Simulation summary

formula; space group; system; theory; remark; solute-vacancy binding energy (positive if they attract) [eV]
ruthenium monoaluminide (RuAl); No. 221; Be diffusion via vacancies, substitutional on the Ru site, paired with V_Ru; r2SCAN; not checked against measurements; 0.29